Simulation summary

At the DFT-LDA level, CaAlAsO (P63mc) shows a hole mass (harmonic mean over directions) of 0.319 m_e.
At the TPSS level, C2 Ge1 N4 (Pn-3m) shows a volume of 24 Å³ per atom.
According to r2SCAN+D3(BJ)-ATM, a neutral Ti antisite on the Nb site (4-fold site) in Nb2 O8 Ti1 Zn1 (P2) (supercell of 24 atoms) (remark: doubtful: the cell's symmetry or starting geometry may have kept it from a lower structure) has a largest spin moment on one atom of 0.228 μB.
According to HSE06 hybrid DFT, Ti-site Bi in NiAs-type titanium monoselenide (1-in-18 replacement) has a substitution energy of 5.0 eV.
At the DFT (PBEsol) level, a (11-20) slab of C1 Ca1 F1 O3 Rb1 (P-6m2) (7.7 Å thick film) shows an electron affinity of 1.7 eV.
At the DFT-LDA level, Hg1 S1 Te3 Zn3 (P3m1) shows a calculated band gap of 0.0 eV.
According to PET-OMat-S (machine-learned potential), Co3 Ir1 Ni2 (P3m1) has a shear modulus (Hill average) of 100.6 GPa, a Young's modulus (Hill average) of 257.6 GPa, an elastic constant C11 of 358.6 GPa, an elastic constant C12 of 139.4 GPa, an elastic constant C13 of 105.1 GPa and an elastic constant C33 of 350.8 GPa.
According to WC, Li-site Pd in ilmenite lithium niobate (1-in-8 replacement) (remark: doubtful: it includes the strain energy of another functional's geometry) has a substitution energy of 5.0 eV.
At the rev-vdW-DF2 level, a neutral W-on-Mo antisite in WTiMo2Te8 (P-6m2) (48-atom cell, from the pure elements) (remark: doubtful: it includes the strain energy of another functional's geometry) shows a formation energy of 0.4 eV.
At the DFT (PBEsol) level, Al1 K1 Se1 Te1 (I2₁2₁2₁) shows a volume of 32 Å³ per atom.
According to HSE06 hybrid DFT, Cs1 Ga1 Se2 (C2/c) has a formation energy of -1.1 eV per atom.
According to PBEsol+DMFT, Co-site Pt (site 1 of 4) in Co7 Ge4 (P-6m2) (1-in-21 replacement) has a largest lasting moment of a d shell in the paramagnet of 0.543 μB and a largest instantaneous moment of a d shell of 1.503 μB.